{"formula": "low-density non-crystalline InGaZnO4 (mass density 4.75 g/cm³)", "case": "In atom (bonded to 4 O; to 5 O without the defect; 2.28 Å from the defect) at an O vacancy (charge +2; the missing O was bonded to 2 In and 2 Zn; nearest metals Zn at 1.9 Å, Zn at 2.3 Å, In at 2.3 Å, In at 3.0 Å and Zn at 3.3 Å)", "xc": "r²SCAN", "remark": "such values missed their lab check, which had only other elements; a learned potential made the glass; the structure isn't a minimum in HSE06; includes a lasting rearrangement of the glass", "C_Q(¹¹⁵In) [MHz]": -180, "η_Q": 0.26}